crystal, symmetry, system, theory, result
CoWP, Pnma, -2.4% (001) biaxial strain, PBE, d_max from Co to its first coordination shell 2.321 Å; lattice strain Δd/d0 of the (001) planes 2.157 %
CoNi3Si8, Cmmm, "ε_[010] = +4.5%, uniaxial", PBEsol, d_max from Co to its first coordination shell 2.305 Å; average transverse strain -1.610 %
FeCoPtNi, Pm, "ε_[100] = -0.75%, uniaxial", PBEsol, d_max from Co to its first coordination shell 2.870 Å
Fe14CoNi, Cmmm, -1.5% biaxial strain in the (001) plane, PBE, d_max from Co to its first coordination shell 2.455 Å; lattice strain Δd/d0 of the (001) planes 1.047 %
CoFe, Cmmm, -1% (001) biaxial strain, PBEsol, d_max from Co to its first coordination shell 2.424 Å; lattice strain Δd/d0 of the (001) planes 0.717 %
MnFe3Ni3Co, Pmm2, -, PBEsol, d_max from Co to its first coordination shell 2.829 Å
TiPt2CoSi4, Pm, "ε_[010] = -0.75%, uniaxial", PBE, d_max from Co to its first coordination shell 2.445 Å; average transverse strain 0.265 %
FeCo2, C2/m, "ε_[001] = +0.75%, uniaxial", PBEsol, d_max from Co to its first coordination shell 2.546 Å; average transverse strain -0.231 %
RuIrCo2, C2/m, "ε_[010] = -1.6%, uniaxial", PBE, d_max from Co to its first coordination shell 2.673 Å; average transverse strain 0.399 %
Co3Sn3Si, Cm, +2% biaxial strain in the (001) plane, r2SCAN, d_max from Co to its first coordination shell 2.999 Å; lattice strain Δd/d0 of the (001) planes -2.556 %
Co4Ni3Cu, Pmmm, "ε_[010] = -3%, uniaxial", LDA, d_max from Co to its first coordination shell 2.444 Å; average transverse strain 1.128 %
Fe5Co3Ni2, Cmmm, +2% (001) biaxial strain, PBEsol, d_max from Co to its first coordination shell 2.616 Å; lattice strain Δd/d0 of the (001) planes -3.421 %
CuCo2GaO4, C2/m, +2.4% (100) biaxial strain, LDA, d_max from Co to its first coordination shell 1.904 Å; lattice strain Δd/d0 of the (100) planes -1.571 %
Pt2Co2GeSi3, Pm, -1.2% (001) biaxial strain, PBEsol, d_max from Co to its first coordination shell 2.974 Å; lattice strain Δd/d0 of the (001) planes 1.181 %
CoPtNi2Si4, P21/m, -0.8% biaxial strain in the (001) plane, PBE, d_max from Co to its first coordination shell 2.837 Å; lattice strain Δd/d0 of the (001) planes 0.727 %
MnFeCo2Ni4, Pmm2, +0.5% uniaxial strain along [001], PBEsol, d_max from Co to its first coordination shell 2.489 Å; average transverse strain -0.173 %